DFT results

Sr2SSe (P4/mmm); DD-RSH-CAM; theoretical band gap Eg: 3.83 eV
orthorhombic AlIn3La3Mg2Y3 (Imm2); TM; electronic DOS in a window of about ±0.4 eV centered on the Fermi energy: 0.667 states/eV per atom
orthorhombic AlGa5N6 (Cmmm), biaxial ε∥ = +1%, (001) plane; DFT-HSE06; theoretical lowest direct band-gap energy E_dir: 2.498 eV
Mn2FePb (F-43m); PBEsol+DMFT (remark: not the ground state); maximum dynamically screened moment of a d shell in the paramagnetic state: 3.711 μ_B; largest instantaneous d-electron local moment: 3.827 μ_B
tetragonal NiPtSi (P4/nmm); r²SCAN-L; enthalpy of formation: -0.57 eV atom⁻¹
cubic ordered Mg0.75Hg0.25Se (P-43m); DFT-PBEsol; polycrystalline longitudinal elastic wave velocity vl: 3.860 km s⁻¹; polycrystalline transverse sound velocity: 1.791 km s⁻¹; Debye characteristic temperature from elastic data: 200.7 K
Na2MgCdAs2 (P-4m2); DFT-r2SCAN; crystallographic density Dx: 3.996 g/cm^3; average nearest-neighbour interatomic distance: 2.815 Å; a: 4.376 Å; lattice parameter c: 7.216 Å; average distance from the Na site to its 13 nearest neighbors: 3.408 Å
triclinic ordered AlSI0.25Cl0.25Br0.5 (P1); r²SCAN+D4 (remark: doubtful); harmonic average of the effective mass of holes over crystal directions: 1.351 m₀